DFT results

formula	space group	case	functional	remark	isotope shift of the harmonic wavenumber (¹⁰B in place of ¹¹B at the defect's B) [cm-1]
wurtzite GaN	P63mc	B on Ga's site next to Be on Ga's site, charge 0, Cs symmetry, local vibrational mode: the 7th highest of 11, in a phonon gap	DFT-r2SCAN	its lab check passed, but had no case like this	3.8